First-principles data

According to r²SCAN, Reuss's bound at 300 K, MAX-phase GaTi2C has a Reuss bulk modulus KR at room temperature (r2SCAN) of 144.9 GPa.

According to r²SCAN's bands fitted to HSE06's (with spin-orbit coupling), In3ScS6 [R3, No. 146] has a HSE06+SOC band gap of the bands used of 2.35 eV.

At the phonons at Γ and the response to a field (r²SCAN+rVV10) level, Na5CuI4 [I4/mmm] (temperature: 300, bands: hse06, carriers: holes, doping: 19) shows a static dielectric constant used in AMSET of 9.4 and an effective PO phonon energy ħω_PO of 15 meV.

According to r2SCAN, TcSc5 [C2/m, No. 12] has a density of 3.95 g cm⁻³, an energy above the convex hull of competing phases of 24 meV atom⁻¹ and a density of states at the Fermi level of 0.56 per eV per atom.

According to r²SCAN+rVV10, a (0001)-oriented Al5Ta surface [P6_322, No. 182] has a surface energy γ of 1.71 J/m^2.

According to derived from AMSET without the carriers' screening of phonons (r²SCAN's bands fitted to HSE06's, with spin-orbit coupling), and from the phonons' Boltzmann equation (r²SCAN+rVV10), Bi3ScS6 [P21/m] (temperature: 900, bands: hse06, carriers: holes, doping: 19) has a peak p-type ZT at 900 K with the lattice thermal conductivity scaled from 300 K of 0.555.

At the r2SCAN level, NdPrSb2 [R-3m, No. 166] shows a width of the spectral range with hyperbolic behavior of 0.00 eV, a C* of 1, a color coordinate L* of 68, an a* value of 0.00, a CIELAB b* of -1 and a minimum plasma energy over polarizations of 2.31 eV.

At the r²SCAN, intrinsic part, bands filled at 300 K level, Ga4Ba3 [Immm, No. 71] (remark: without its moments) shows an unconventional spin Hall conductivity (r²SCAN, spin polarisation along the spin flow) of 139 ħ/e S/cm and a spin Hall conductivity (r2SCAN) of 148 ħ/e S/cm.

According to phonons alone in r²SCAN, at 300 K, Ti2Mo2C3 [R-3m] (spin-orbit: if heavy) has a resistivity due to electron-phonon scattering at room temperature of 29.70 micro-ohm cm and a r2SCAN electron mean free path at room temperature, including any spin-orbit correction of 3.8 nm.

According to PBEsol, B1 HfC has a ρph(300 K) along the highest-conductivity axis, with SOC of 15.30 micro-ohm cm, an anisotropy of the resistivity tensor (largest/smallest eigenvalue) with spin-orbit effects of 1.00, a Ziman electron-phonon resistivity at 77 K with SOC of 1.14 micro-ohm cm, a phonon-limited TCR at room temperature with SOC of 0.513 % per K, a Drude momentum relaxation time at room temperature including spin–orbit interaction of 29.9 fs and a PBEsol+SOC intraband plasma frequency of 3.27 eV.

At the rev-vdW-DF2 level, EuGe2-type SrGe2 shows a density of 5.08 g cm⁻³, an energy above the convex hull of competing phases of -44 meV atom⁻¹ and a density of states at the Fermi level of 0.12 per eV per atom.

At the r2SCAN level, a (112)-oriented ZnCuAgGeTe4 surface [I-4, No. 82] (remark: may be polar) shows a surface energy γ of 0.40 J/m^2.